Computed values

alpha-BeO, F substitutional on O (F_O), charge -1, atom: Be with 3 O at 1.65 to 1.67 Å and 3 Be at 2.06 to 2.17 Å, 2.8 Å from the defect by r²SCAN ΔSCF (remark: such values missed their lab check, which had only other elements; functionals differ on Be's initial-state shifts) → Be 1s initial-state CLS vs. defect-free bulk -1.42 eV, ΔEB(Be 1s) due to final-state effects (vs. the pristine host) -0.72 eV